With r2SCAN (on a learned potential's structures, which DFT didn't relax again where its forces were small, with any size correction from that potential's own relaxations), we obtain for MgSO₄·H₂O (space group C2/c) an Em (Mg vacancy, 3D) of 1.68 eV.